{"formula": "LaPtSi", "sg": "I41md", "xc": "SevenNet-0 (machine-learned potential)", "volume per atom [A^3/atom]": 22.4}